Calculated properties

When Te3SeO8 (C2, #5) (at 2 gigapascals) is calculated with PET-MAD-S 1.6 (machine-learned potential) (remark: without LO-TO splitting), the ω_max(Γ) is 812 1/cm.
We ran r²SCAN on ordered Mg0.5Zn0.5O (Pmmn, #59) (+3% biaxial strain parallel to (100)) and found that its lattice parameter a is 2.951 angstrom, its unit-cell edge length b is 4.359 angstrom, its c-axis lattice parameter is 6.168 angstrom, its D_calc is 5.093 g/cm^3, its nearest-neighbor distance averaged over all atoms is 2.121 angstrom and its min. Mg–1NN distance is 2.109 angstrom.
We ran TASK on ordered Cd0.25Zn0.75O (P-4m2, #115) and found that its harmonic mean of the directional hole effective masses is 0.605 m_e.
When Zn2Cd2SeTe3 (C2, #5) is calculated with mBJ, the computed bandgap is 1.9 eV.
When In3Al2P4Sb (R3m, #160) (+4.5% (0001) biaxial strain, out-of-plane dimension fixed) is calculated with GGA-PBEsol, the near-Fermi-level density of states (DOS, window half-width ≈ 0.2 eV) is 0.036 states/eV per atom, the strain energy is 43.16 meV atom⁻¹ and the average in-plane stress (tensile positive) is 5.639 GPa.
When TiMo2AlC2 MAX phase is calculated with optPBE-vdW, the near-Fermi-level density of states (DOS, window half-width ≈ 0.4 eV) is 0.461 states/eV per atom.
We ran LDA on PdAuCuIn (Pmmm, #47) and found that its near-Fermi-level density of states (DOS, window half-width ≈ 0.2 eV) is 0.397 states/eV per atom and its avg. Fermi velocity vF is 7.232 10⁵ m/s.
We ran PET-MAD-S 1.6 (machine-learned potential) on Sr3MgN (Pm-3m, #221) and found that its K0 is 36 GPa.
We ran r²SCAN on CsHS3 (P2_1, #4) (remark: doubtful) and found that its harmonic mean of the directional hole effective masses is 2.880 m_e.
We ran OFR2 on MgPd2Zn (P4/mmm) and found that its formation energy is -0.6 eV atom⁻¹.
When AgTlSe2 (R-3m, #166) is calculated with HSE (remark: without LO-TO splitting), the ω_max(Γ) is 127 1/cm.
When MgHg2ZnSe4 (R3m, #160) (+0.8% axial strain in the [0001] direction) is calculated with SevenNet-0 (machine-learned potential), the V/N is 28 Å3/atom.